{"formula": "NiZnSn2", "case": "(10-10) slab, roughly 7 Å in thickness, outermost Sn sites occupied by In", "xc": "MS2", "work function [eV]": 3.9}
{"formula": "Na2BiSbO6", "sg": "R3", "xc": "AM05", "remark": "doubtful: it includes the strain energy of another functional's geometry", "formation energy [eV/atom]": -1.4}